| formula | space group | case | theory | remark | hole-capture cross section of the -2 charge state at 300 K, direct multiphonon process [cm²] |
|---|---|---|---|---|---|
| monoclinic ZrO2 | P21/c | Cu on Zr's site, net spin 0 μB at charge -1 and 1 μB at charge -2 | DD-r²SCAN + one-dimensional multiphonon theory with HSE06 coupling | the spin is unsure; the host also self-traps holes; other routes probably dominate; such values missed their lab check badly, and real capture can be far faster | 4.2e-16 |